orthorhombic PtNiO4 in Cmmm; r²SCAN+U; phonon band center 401 cm-1; equivalent Debye temperature for the first phonon frequency moment 769 K; largest phonon band gap 14 cm-1; zero-point energy 74.6 meV/atom; specific heat at constant volume at 298 K 0.340 kJ/(kg K)
triclinic C10H14B2Cl4MnN2O4 in P-1; r²SCAN+rVV10; average phonon frequency of the Cl atoms 152 cm-1